Computed values

* Mn2SeTe (P-6m2), on the lattice of Mn2STe: HSE06 maximum atom-resolved spin moment 4.314 μB
* rhombohedral ordered Hf0.5Zr0.5C (R-3m, #166): PET-OMAD-S (machine-learned potential) cell volume per atom 12 Å3/atom
* tetragonal SnYSbS4 (I-4m2, #119): GGA-PBEsol cell volume per atom 24 Å3/atom
* tetragonal Mn3PtO (P-4m2, #115): r²SCAN cell volume per atom 13 Å3/atom
* Zn2HfSnO6 (R3), +1% biaxial strain in the (0001) plane: GGA-PBE cell volume per atom 12 Å3/atom
* trigonal ordered InSe0.75S0.25 (P3m1, #156): vdW-DF-C09 computed Eg (direct) 0.308 eV
* tetragonal ordered Ba0.5Ca0.5CrO3 (P4/mmm, #123), -3% biaxial strain in the (001) plane: PBE+U (remark: not the ground state; doubtful) magnetic moment per atom 0.4 μB/atom
* orthorhombic TiTaNb2Ru4 (Amm2, #38), at 4 GPa: r²SCAN N(E) within ~0.2 eV of EF 0.872 states/eV per atom